Simulation summary

Task: estimate the rigid-ion Morse (force field) result for hexagonal LiScO<sub>2</sub> [P6<sub>3</sub>/mmc, #194].
Answer: lowest optical-branch frequency at the BZ center (negative for an imaginary mode) -98.76 cm-1